{"compound": "Sr2AlSbTe5", "space_group": "No. 36", "method": "r2SCAN+rVV10 and r2SCAN", "remark": "signs depend on the cell's orientation", "piezoelectric stress constant (e15) [C/m²]": 0.72, "piezoelectric stress constant (e24) [C/m²]": -0.04, "piezoelectric stress constant (e31) [C/m²]": 0.23, "piezoelectric stress constant (e32) [C/m²]": 0.66, "piezoelectric stress constant (e33) [C/m²]": -0.26}